Calculated properties

aqueous redox couple [AsO2(HPO4)(OH)]²⁻/[As(PO4)(OH)2]²⁻, written as [AsO2(HPO4)(OH)]²⁻ + 2 H⁺ + 2 e⁻ ⇌ [As(PO4)(OH)2]²⁻ + H2O, ligand, in any protonation state: phosphate | LC-ωPBE-D3(BJ)/SMD//B3LYP-D4 with no outer waters (remark: the same calculation in ωB97M-V/SMD missed its lab check; the method's mean absolute error on like measurements is 0.44 V) | standard reduction potential E° versus the standard hydrogen electrode 0.44 V
aqueous half-reaction [Cu(C4H4O4)(H2O)5] + e⁻ ⇌ [Cu(C4H4O4)(H2O)]⁻ + 4 H2O, ligand, in any protonation state: succinate | ωB97M-V/C-PCM//B3LYP-D4 with no outer waters and a literature proton hydration energy (remark: the same calculation in ωB97M-V/SMD missed its lab check) | standard reduction potential E° versus the standard hydrogen electrode 0.26 V
the aqueous half-reaction [MoO3F(H2O)]⁻ + H2O + H⁺ + e⁻ ⇌ [MoOF(OH)3(H2O)]⁻ | ωB97M-V/C-PCM//B3LYP-D4 with no outer waters (remark: the same calculation in ωB97M-V/SMD missed its lab check) | standard reduction potential E° versus the standard hydrogen electrode 0.16 V
reduction half-reaction of [WO2Cl(OH)2(H2O)]⁻ in aqueous solution, [WO2Cl(OH)2(H2O)]⁻ + H⁺ + e⁻ → [WOCl(OH)3(H2O)]⁻ | r2SCAN-D4/SMD//B3LYP-D4 with no outer waters (remark: the same calculation in ωB97M-V/SMD missed its lab check; the method's mean absolute error on like measurements is 0.26 V) | standard reduction potential E° versus the standard hydrogen electrode -0.76 V
single-electron reduction of the [WO2F(OH)2(H2O)]⁻ anion to the [WOF(OH)4]²⁻ dianion in aqueous solution | r2SCAN-D4/SMD//B3LYP-D4 with 12 explicit outer waters (remark: the method's mean absolute error on like measurements is 0.30 V) | standard reduction potential E° versus the standard hydrogen electrode -1.36 V
aqueous half-reaction [WO2Cl2(OH)2]²⁻ + e⁻ ⇌ [WO3Cl2]³⁻ + H2O | r2SCAN-D4/SMD//B3LYP-D4 with 12 explicit outer waters (remark: the method's mean absolute error on like measurements is 0.30 V; a species may have a lower form) | standard reduction potential E° versus the standard hydrogen electrode -1.84 V
aqueous half-reaction [Cu(NH3)4(H2O)]³⁺ + H2O + e⁻ ⇌ [Cu(NH3)4(H2O)2]²⁺ | LC-ωPBE-D3(BJ)/SMD//B3LYP-D4 with no outer waters and a literature proton hydration energy (remark: the same calculation in ωB97M-V/SMD missed its lab check; the method's mean absolute error on like measurements is 0.44 V) | standard reduction potential E° versus the standard hydrogen electrode 2.28 V
the aqueous half-reaction [WO2Cl2(H2O)2] + e⁻ ⇌ [WOCl2(OH)2(H2O)]⁻ | r2SCAN-D4/SMD//B3LYP-D4 with 12 explicit outer waters (remark: the method's mean absolute error on like measurements is 0.30 V) | standard reduction potential E° versus the standard hydrogen electrode -0.24 V